Calculated properties

- Hf2Fe [Fd-3m]: r²SCAN log moment slope with log volume 1.94, hydrostatic bulk modulus 122 GPa
- NiPtO2 [R-3m]: r2SCAN+U log moment slope with log volume 1.36, hydrostatic bulk modulus 186 GPa